When kieserite-type CoSeO4·H2O is calculated with r2SCAN+U, the Pugh's ductility index (B/G) is 2.29, the longitudinal sound velocity v_L is 4.75 km s⁻¹, the shear-wave speed c_s is 2.50 km s⁻¹, the mean acoustic wave velocity is 2.79 km s⁻¹, the Θ_D is 377 K and the κ_ph,min is 1.1 W/(m·K). When Cs2 I6 Ti1 (space group Fm-3m, No. 225) is calculated with r2SCAN+rVV10, the Pugh's ductility index (B/G) is 1.88, the longitudinal sound velocity v_L is 2.25 km s⁻¹, the shear-wave speed c_s is 1.25 km s⁻¹, the mean acoustic wave velocity is 1.40 km s⁻¹, the Θ_D is 120 K and the κ_ph,min is 0.22 W/(m·K).